Calculated properties

[r²SCAN] Y₂ThMn₄Ge₄ (I4/mmm): enthalpy of formation = -0.66 eV atom⁻¹
[r²SCAN] Ba₃VO₃(BO₃) (P2₁): enthalpy of formation = -2.92 eV atom⁻¹
[r2SCAN+U] KNiP₃O₉ (R3): enthalpy of formation = -2.35 eV atom⁻¹
[r²SCAN] AgMnO₃ (R3̄): enthalpy of formation = -1.22 eV atom⁻¹
[r2SCAN+D4] Bi₃SBr₇ (P3m1): enthalpy of formation = -0.77 eV atom⁻¹
[r²SCAN] KCuCr₂Se₄ (C2): enthalpy of formation = -0.82 eV atom⁻¹
[r²SCAN] NiVN (P3m1): enthalpy of formation = -0.66 eV atom⁻¹
[r2SCAN+rVV10] KNaPtTe₂ (C2/m): enthalpy of formation = -0.84 eV atom⁻¹
[r2SCAN+D4] rhombohedral BiAlO₃: enthalpy of formation = -2.33 eV atom⁻¹
[r²SCAN] KBaLaI₆ (P3̄1c): enthalpy of formation = -1.84 eV atom⁻¹
[r²SCAN] Sr₂CoTaO₆ (Fm3̄m): enthalpy of formation = -2.83 eV atom⁻¹
[r2SCAN+rVV10] LaZnNS (Cmc21): enthalpy of formation = -1.43 eV atom⁻¹
[r2SCAN+rVV10] Rb₂PbMgCl₆ (Fm3̄m): enthalpy of formation = -2.02 eV atom⁻¹
[r2SCAN+D4] C₂H₇As (Cmc2₁): enthalpy of formation = -0.09 eV atom⁻¹
[r²SCAN] Rb₂LiBiF₆ (Fm3̄m): enthalpy of formation = -2.86 eV atom⁻¹
[PBE] CeCu₂Al₇ (Amm2): enthalpy of formation = -0.23 eV atom⁻¹
[r²SCAN] AgMn2FeSe4 (Pmn21): enthalpy of formation = -0.63 eV atom⁻¹
[PBE] Sc3Zr2TiSi4 (P-4n2): enthalpy of formation = -0.78 eV atom⁻¹
[r²SCAN] LiBe₃AlO₅ (R3m): enthalpy of formation = -2.96 eV atom⁻¹
[PBE] CsIF₆ (Cmcm): enthalpy of formation = -1.95 eV atom⁻¹
[r2SCAN+U+rVV10] RbCrCl₃ (P2₁/c): enthalpy of formation = -1.75 eV atom⁻¹
[r2SCAN+rVV10] Rb₂Ni₃O₄ (Fddd): enthalpy of formation = -1.27 eV atom⁻¹
[r2SCAN+U] TlFeCl₆ (R3̄): enthalpy of formation = -0.88 eV atom⁻¹
[r2SCAN+rVV10] LuAsO₄ (I4₁/a): enthalpy of formation = -2.65 eV atom⁻¹
[r²SCAN] Li4CrN3 (Ibca): enthalpy of formation = -0.74 eV atom⁻¹
[PBE] CsPb (Pm3̄m): enthalpy of formation = 0.59 eV atom⁻¹
[r²SCAN] Na₅Pu₃O₁₂ (R3): enthalpy of formation = -2.42 eV atom⁻¹
[r²SCAN] IrPb₂ (Fm3̄m): enthalpy of formation = 0.09 eV atom⁻¹
[r2SCAN+U] CaFe₃O₆ (R3): enthalpy of formation = -1.90 eV atom⁻¹
[r²SCAN] Nd₂Mn₂CuGe₄ (C222): enthalpy of formation = -0.53 eV atom⁻¹
[r2SCAN+rVV10] Rb₂AgAuI₆ (C2/m): enthalpy of formation = -0.77 eV atom⁻¹
[r²SCAN] Fe₃Ge₈Te₈ (Cm): enthalpy of formation = 0.01 eV atom⁻¹